Simulation summary

We ran PBEsol on a (010) slab of rhenium iron phosphide (ReFeP) (space group Pnma) (film thickness 3.7 Å) and found that its surface energy σ is 2.76 J m-2.
When a V_Ag (q = 0) center in barium silver telluride (BaAg₃Te₃) (space group R3̄) (28-atom cell, chemical potentials of the pure elements) is calculated with HSE06 (remark: doubtful: it includes the strain energy of another functional's geometry), the E_f is 1.50 eV.
We ran LDA on a neutral Mo-on-Te antisite (next to 1 Mo and 2 W) in a sheet of W2MoS4Te2 (27-atom cell, from the pure elements) (remark: doubtful: it includes the strain energy of another functional's geometry) and found that its E_f is 4.73 eV.
When SrZn₂InGa intermetallic (space group I4mm) is calculated with BEEF-vdW, the electronic density of states near the Fermi level (within about 0.2 eV) is 0.350 states/eV per atom.